Calculated properties

Compound & Symmetry & System & Method & Calculated E_g [eV] \\
\hline
rhombohedral Zn2Hg2S3Te & #160 & -0.5% biaxial strain in the (11-20) plane & HSE06 & 0.00 \\